Au (Fm-3m) by DFT-PBEsol => near-Fermi-level density of states (DOS, window half-width ≈ 0.2 eV) 0.296 states/eV per atom, average Fermi velocity 13.10 10⁵ m/s
Ba₂FeMoSe₆ (I4/m), at 1.5 GPa by r²SCAN+rVV10 => near-Fermi-level density of states (DOS, window half-width ≈ 0.2 eV) 0.793 states/eV per atom, spin polarization near EF 4.90 %, largest single-site spin moment (m_max) 3.127 μB
LaIn₃ (Pm-3m) by SCAN => near-Fermi-level density of states (DOS, window half-width ≈ 0.2 eV) 0.491 states/eV per atom, average Fermi velocity 6.445 10⁵ m/s
L11 NiCu by revTPSS (remark: doubtful) => near-Fermi-level density of states (DOS, window half-width ≈ 0.2 eV) 0.905 states/eV per atom
NbW₃S₈, atomically thin sheet, +2.4% uniaxial strain along the shortest lattice vector by DFT-r2SCAN => near-Fermi-level density of states (DOS, window half-width ≈ 0.2 eV) 0.262 states/eV per atom
LuAuGe (P63mc) by SCAN (remark: doubtful) => near-Fermi-level density of states (DOS, window half-width ≈ 0.2 eV) 0.114 states/eV per atom
ZrSeTe (P3m1) by vdW-DF-C09 => near-Fermi-level density of states (DOS, window half-width ≈ 0.2 eV) 0.246 states/eV per atom, average Fermi velocity 4.171 10⁵ m/s
TiMo₃N₂ (Imm2) by DFT-PBEsol => near-Fermi-level density of states (DOS, window half-width ≈ 0.2 eV) 0.382 states/eV per atom
Ti₂CuAl (P4/mmm), -1% (001) biaxial strain by DFT-r2SCAN => near-Fermi-level density of states (DOS, window half-width ≈ 0.2 eV) 0.940 states/eV per atom
Pb₂NbSnO₆ (P4/mmm) by DFT-PBE (remark: doubtful: the k-mesh, or the interpolation on it, may be too coarse) => near-Fermi-level density of states (DOS, window half-width ≈ 0.2 eV) 0.340 states/eV per atom
NbCrSe₂ (P-6m2), +1% (10-10) biaxial strain by RPBE (remark: not the ground state) => near-Fermi-level density of states (DOS, window half-width ≈ 0.2 eV) 0.397 states/eV per atom, average Fermi velocity 3.394 10⁵ m/s, spin polarization near EF 37.03 %, largest single-site spin moment (m_max) 3.733 μB
Ti₄TaC₅ (I4/mmm), same cell size and shape as Zr₄TaC₅ by DFT-PBE => near-Fermi-level density of states (DOS, window half-width ≈ 0.2 eV) 0.245 states/eV per atom
TaSiC2 (P-4m2) by optB88-vdW => near-Fermi-level density of states (DOS, window half-width ≈ 0.2 eV) 0.541 states/eV per atom, average Fermi velocity 3.948 10⁵ m/s
Cu3Au-type Pt₃In by DFT-PBEsol => near-Fermi-level density of states (DOS, window half-width ≈ 0.2 eV) 0.751 states/eV per atom, average Fermi velocity 3.918 10⁵ m/s, shear modulus (VRH average) 76.37 GPa, Hill-averaged Young's modulus 206.2 GPa, elastic stiffness c11 300.3 GPa, elastic stiffness c12 194.2 GPa
La₂Au₄GaSb (R-3m), under biaxial strain of +2.4% in the (10-10) plane, other dimensions fixed by DFT-PBEsol (remark: doubtful) => near-Fermi-level density of states (DOS, window half-width ≈ 0.2 eV) 0.426 states/eV per atom
Al₂InBi₃ (P6/mmm) by DFT-PBEsol => near-Fermi-level density of states (DOS, window half-width ≈ 0.2 eV) 0.490 states/eV per atom
Mn₆IrNiN₂ (Fm-3m) by DFT-PBE => near-Fermi-level density of states (DOS, window half-width ≈ 0.2 eV) 1.071 states/eV per atom, spin polarization near EF 28.42 %, largest single-site spin moment (m_max) 2.439 μB
WReS₄ (P-6m2) by DFT-PBE => near-Fermi-level density of states (DOS, window half-width ≈ 0.2 eV) 0.506 states/eV per atom, spin polarization near EF 25.93 %, largest single-site spin moment (m_max) 0.484 μB
ZrTi₂N₃ (Immm), -1% (001) biaxial strain by DFT-r2SCAN => near-Fermi-level density of states (DOS, window half-width ≈ 0.2 eV) 0.407 states/eV per atom, E(ε) − E(0) 3.952 meV per atom, average in-plane stress (tensile positive) -5.854 GPa
NbW₂Mo₃ (Cmm2), -3% (010) biaxial strain by revPBE => near-Fermi-level density of states (DOS, window half-width ≈ 0.2 eV) 0.510 states/eV per atom
AuAg₂In (Fm-3m), at 6 GPa by WC => near-Fermi-level density of states (DOS, window half-width ≈ 0.2 eV) 0.248 states/eV per atom, average Fermi velocity 14.16 10⁵ m/s
NbZrTi₂Si₄ (Pmmm), uniaxially strained by +1.6% along [001] by DFT-PBE => near-Fermi-level density of states (DOS, window half-width ≈ 0.2 eV) 0.518 states/eV per atom
Ti2MoN3 (Immm) by LAK => near-Fermi-level density of states (DOS, window half-width ≈ 0.2 eV) 0.408 states/eV per atom
Hf₂Ge (I4/mcm), +3% (100) biaxial strain by DFT-PBEsol => near-Fermi-level density of states (DOS, window half-width ≈ 0.2 eV) 0.463 states/eV per atom, E(ε) − E(0) 28.84 meV per atom, average in-plane stress (tensile positive) 7.733 GPa
Lu₂RhCoC₂ (Pmmm), under biaxial strain of +1.5% in the (100) plane, other dimensions fixed by DFT-PBEsol => near-Fermi-level density of states (DOS, window half-width ≈ 0.2 eV) 0.562 states/eV per atom, E(ε) − E(0) 8.320 meV per atom, average in-plane stress (tensile positive) 5.936 GPa
Sr2NbTiO6 (P4/mmm), -1% uniaxial strain along [001] by DFT-PBEsol => near-Fermi-level density of states (DOS, window half-width ≈ 0.2 eV) 0.191 states/eV per atom, E(ε) − E(0) 1.312 meV per atom, uniaxial stress (tension positive) -3.377 GPa
TiTaGe₂Si₂ (C2) by optB88-vdW (remark: doubtful: the cell isn't fully relaxed) => near-Fermi-level density of states (DOS, window half-width ≈ 0.2 eV) 0.344 states/eV per atom
AuCrS₂ (R-3m) by DFT-PBEsol (remark: not the ground state; doubtful) => near-Fermi-level density of states (DOS, window half-width ≈ 0.2 eV) 0.209 states/eV per atom, spin polarization near EF 93.31 %
TiMoS3 (P21/m) by DFT-PBEsol => near-Fermi-level density of states (DOS, window half-width ≈ 0.2 eV) 0.339 states/eV per atom
TiCl₂ (P-3m1), at 0.5 GPa by DFT (LDA) => near-Fermi-level density of states (DOS, window half-width ≈ 0.2 eV) 0.664 states/eV per atom, largest single-site spin moment (m_max) 0.000 μB
ZrTi2PtSi4 (Pm) by DFT-PBEsol => near-Fermi-level density of states (DOS, window half-width ≈ 0.2 eV) 0.579 states/eV per atom
Ba₂ZrTiSe₆ (Pmm2) by DFT (LDA) (remark: doubtful) => near-Fermi-level density of states (DOS, window half-width ≈ 0.2 eV) 0.125 states/eV per atom